- lithium cobalt silicate (Pmn2<sub>1</sub>), start: r²SCAN: spin-polarised G0W0@r2SCAN margin from the conduction edge up to the lowest empty d level by G0W0 from r2SCAN 0.03 eV
- Cu(BF4)F2 (C2/m), start: r²SCAN: spin-polarised G0W0@r2SCAN margin from the conduction edge up to the lowest empty d level by G0W0 from r2SCAN 0.00 eV
- Mn(SeO<sub>3</sub>)(SeO<sub>4</sub>) (P-3), start: r²SCAN: spin-polarised G0W0@r2SCAN margin from the conduction edge up to the lowest empty d level by G0W0 from r2SCAN 0.00 eV